Simulation summary

crystal & space group & case & functional & remark & result \\
\hline
CsCl-type IrY (110) & - & IrY-terminated, with IrY beneath & DFT-r2SCAN & - & work function Φ 3.74 eV \\
Cu3VTe2Se2 & Cmm2 & (010) surface, ending in half a plane of Cu over Se & DFT-r2SCAN & - & lowest empty surface level below the bottom of the conduction band 0.11 eV; direction-averaged surface stress (tensile positive) 0.0 N/m \\
LaRuBN & P4/nmm & (110) surface, ending in half a plane of LaBN over Ru & DFT-r2SCAN & - & surface energy γ 1.34 J m-2 \\
Rb2SrThS4 & P2/m & Sr vacancy, in the growth that favours it most & r²SCAN+rVV10 with HSE06 band edges & further charges may be stable & charge-state -2 formation energy (E_F at the VB maximum) 5.15 eV \\
monoclinic CaGe2O5 & - & Va_Ge^{×} defect, 4e site (0, 0.69, 0.25), under Ge-rich conditions & DFT-r2SCAN & - & formation energy E_f 9.52 eV \\
Li2MgBr4 & Cmmm & Se on Br's site, site 4j at 0 0.26 0.5 & r²SCAN with HSE06 band edges & - & number of unpaired spins in charge state +3 0.00; number of unpaired spins in charge state +1 0.00; number of unpaired spins in charge state 0 1; number of unpaired spins in charge state -1 0.00 \\
Gd2OSe2 (001) & Pnma & Se-terminated, with Gd, Gd, O, Se and Se beneath & DFT-r2SCAN & - & local moment on the gadolinium atoms nearest the surface 6.81 μB \\
BiCu3S3 & P212121 & Bi on S's site, site 4a at 0.12 0.55 0.75 & r²SCAN with HSE06 band edges & - & number of unpaired spins in charge state 0 1; number of unpaired spins in charge state -1 0.00 \\
ZrTi7N8 & Fm-3m & (100) surface, ending in ZrTi3N4 over Ti4N4 and, on the other side, ending in Ti4N4 over ZrTi3N4 & DFT-r2SCAN & - & mean surface energy γ 1.46 J m-2; average tensile surface stress (τ_11 + τ_22)/2 3.7 N/m \\
RbCaBr3 (rubidium calcium tribromide) & Pnma & (010) slab, terminated by a half-occupied layer of RbBr, with Br beneath & r²SCAN+rVV10 & - & occupied surface-state level above the bulk VBM 0.63 eV; lowest empty surface level below the bottom of the conduction band 0.17 eV; direction-averaged surface stress (tensile positive) 0.1 N/m \\
Ta6MoIr intermetallic & I4/mmm & (101) slab, terminated by a half-occupied layer of Ir, with Ta beneath & DFT-r2SCAN & - & work function Φ 4.29 eV \\
double perovskite La2LiO6Os (010) & - & O-terminated, with O beneath, from the bulk band edges & DFT-HSE06 & - & VBM depth below vacuum 5.87 eV \\